Simulation summary

AgS4 in C2/m by r²SCAN+rVV10 => bulk modulus 30 GPa
Pd2PtTe4 in C2/m by HSE06 => computed band gap with spin-orbit coupling 0.00 eV